HfTiNbN₃ (#156) by optB88-vdW -> theoretical band gap 0.00 eV